The defect pair of titanium and off-center fluorine, each replacing one ruthenium atom, in hexagonal ruthenium [P6$_{3}$/mmc, No. 194] (96-site supercell, pair separation 3.44 Å, lattice-site separation 3.79 Å, 2 common host neighbors, F coordinated by 3 Ru) was studied in DFT-r2SCAN, where its shortest F-Ru interatomic distance equals 2.15 Å and its offset Δr(F) from the lattice site equals 0.72 Å.